Calculated properties

hydroxylated monoclinic HfO2(-111), with 2.3 terminal OH and 2.3 bridging OH per nm², surface Hf atom (bonded to 6 O, and to Cl of the adsorbate; 1.5 Å below the adsorbate-free surface's top heavy atom) beside intact adsorbed SiH3Cl, coverage 0.76 per nm² / HSE06 ΔSCF on r2SCAN+rVV10 geometries (remark: its lab check passed, but had no case like this; partly dissociated, with a bond stretched by over 18%; at best metastable, as a reacted form is lower; less sure for a transition metal in a compound) / hafnium 4f7/2 core-electron binding energy shift (ΔCEBE) from the same level in the substrate 0.22 eV